1. clean Co(0001), surface Co atom (bonded to 9 Co, and to F of the adsorbate; 0.1 Å above the adsorbate-free surface's top heavy atom; one of 4 alike) beside reacted XeF2 (split into Xe (with no bond to the surface) and 2 × F (on Co)), adsorption density 1.19 nm⁻²: PBEsol ΔSCF on r²SCAN+rVV10 geometries (remark: its lab check passed, but had no case like this; its calibration, in a metal, may not carry over; other products may be lower; about the mean of a spin-split line) Co 2p3/2 binding energy (referenced to the Fermi level, calibrated to one measured line) 778.15 eV